DFT results

At the LAK on r²SCAN geometries level, an O atom (bonded to 2 In and 1 Ga; 3.85 Å from the defect) at an O vacancy (charge +2; the missing O was bonded to 2 In and 1 Zn; nearest metals In at 2.5 Å, Zn at 2.6 Å, In at 2.7 Å, Ga at 3.3 Å and Ga at 3.6 Å) in amorphous InGaZnO4 of low density (4.75 g/cm³) (remark: such values missed their lab check; a learned potential made the glass; the structure isn't a minimum in HSE06; includes a lasting rearrangement of the glass) shows a ¹⁷O quadrupolar coupling constant C_Q of 3.89 MHz. According to LAK on r²SCAN geometries, an O atom (bonded to 1 In, 1 Ga and 1 Zn at 1.85 to 2.15 Å) in amorphous InGaZnO_x (In/Ga/Zn molar ratio 4/1/1) (pristine structure from quench run 2) (remark: such values missed their lab check; a learned potential made the glass) has a ¹⁷O quadrupolar coupling constant C_Q of 4.31 MHz. At the LAK on r²SCAN geometries level, an O atom (bonded to 2 In and 1 Ga; 3.73 Å from the defect) at an O vacancy holding one H (charge -1; as H on metal; the missing O was bonded to 3 In and 1 Ga; nearest metals Ga at 1.4 Å, In at 2.0 Å, In at 2.5 Å, In at 3.6 Å and Ga at 3.9 Å) in amorphous InGaZnO_x (In/Ga/Zn molar ratio 3/1/1) (remark: such values missed their lab check; a learned potential made the glass; metals trap two of the electrons, and in HSE06 such forms are almost never as stable as charge +1) shows a ¹⁷O quadrupolar coupling constant C_Q of 4.91 MHz. At the LAK on r²SCAN geometries level, an O atom (bonded to 3 In; 3.21 Å from the defect) at interstitial H (charge -1; as a hydroxyl; nearest metals In at 2.6 Å, In at 2.7 Å, In at 3.0 Å, In at 3.2 Å and In at 3.2 Å) in a-In2O3 (remark: such values missed their lab check; a learned potential made the glass; it may ionize in a larger cell; metals trap two of the electrons, and in HSE06 such forms are almost never as stable as charge +1; includes a lasting rearrangement of the glass) shows a ¹⁷O quadrupolar coupling constant C_Q of -2.25 MHz. According to HSE06 on r²SCAN geometries, an O atom (bonded to 2 In and 1 Zn; 3.10 Å from the defect) at interstitial H (charge -1; as a hydroxyl; nearest metals Zn at 2.3 Å, In at 2.5 Å, Zn at 2.5 Å, In at 2.6 Å and Ga at 2.7 Å) in amorphous InGaZnO_x (In/Ga/Zn molar ratio 2/1/2) (remark: such values missed their lab check; a learned potential made the glass; it may ionize in a larger cell; metals trap two of the electrons, and in HSE06 such forms are almost never as stable as charge +1; includes a lasting rearrangement of the glass) has a ¹⁷O quadrupolar coupling constant C_Q of 4.47 MHz. At the LAK on r²SCAN geometries level, an O atom (bonded to 2 In and 2 Zn at 1.93 to 2.22 Å) in amorphous InGaZnO_x (In/Ga/Zn molar ratio 3/1/2) (pristine structure from quench run 2) (remark: such values missed their lab check; a learned potential made the glass) shows a ¹⁷O quadrupolar coupling constant C_Q of 3.25 MHz. According to HSE06 on r²SCAN geometries, an O atom (bonded to 2 Ga and 1 Zn; to 1 In and 2 Ga without the defect; 2.88 Å from the defect) at interstitial H (charge -1; as a hydroxyl; nearest metals In at 2.5 Å, In at 2.6 Å, Zn at 2.6 Å, Zn at 2.8 Å and In at 2.9 Å) in amorphous InGaZnO_x (In/Ga/Zn molar ratio 1/1/2) (remark: such values missed their lab check; a learned potential made the glass; metals trap two of the electrons, and in HSE06 such forms are almost never as stable as charge +1; the sign means little, as η is near 1) has a ¹⁷O quadrupolar coupling constant C_Q of -4.77 MHz. According to LAK on r²SCAN geometries, an O atom (bonded to 4 Zn; 3.90 Å from the defect) at interstitial H (charge +1; as a hydroxyl; nearest metals Zn at 2.3 Å, Zn at 2.4 Å, Zn at 2.5 Å, Zn at 2.6 Å and In at 2.7 Å) in amorphous InGaZnO_x (In/Ga/Zn molar ratio 1/1/4) (remark: such values missed their lab check; a learned potential made the glass) has a ¹⁷O quadrupolar coupling constant C_Q of 1.12 MHz. According to LAK on r²SCAN geometries, an O atom (bonded to 2 In and 1 Zn at 1.90 to 2.12 Å) in amorphous In-Zn oxide (In:Zn = 2:1) (defect-free, quenched sample 2) (remark: such values missed their lab check; a learned potential made the glass) has a ¹⁷O quadrupolar coupling constant C_Q of 2.36 MHz. According to r²SCAN, an O atom (bonded to 1 In and 3 Zn; 3.63 Å from the defect) at interstitial H (charge -1; as a hydroxyl; nearest metals Zn at 2.6 Å, In at 2.6 Å, Zn at 3.0 Å, In at 3.0 Å and In at 3.2 Å) in amorphous In-Ga-Zn oxide (In:Ga:Zn = 5:1:3) (remark: such values missed their lab check; a learned potential made the glass; it may ionize in a larger cell; metals trap two of the electrons, and in HSE06 such forms are almost never as stable as charge +1; includes a lasting rearrangement of the glass) has a ¹⁷O quadrupolar coupling constant C_Q of -2.49 MHz and an asymmetry η_Q of the quadrupole coupling tensor of 0.55. According to r²SCAN, an O atom (bonded to 1 In and 2 Zn; to 2 In and 2 Zn without the defect; 3.92 Å from the defect) at interstitial H (charge -1; as a hydroxyl; nearest metals Zn at 2.4 Å, Zn at 2.7 Å, In at 2.7 Å, In at 2.7 Å and In at 2.8 Å) in amorphous In-Ga-Zn oxide (In:Ga:Zn = 1:3:6) (remark: such values missed their lab check; a learned potential made the glass; metals trap two of the electrons, and in HSE06 such forms are almost never as stable as charge +1; includes a lasting rearrangement of the glass) has a ¹⁷O quadrupolar coupling constant C_Q of 4.29 MHz and an asymmetry η_Q of the quadrupole coupling tensor of 0.58.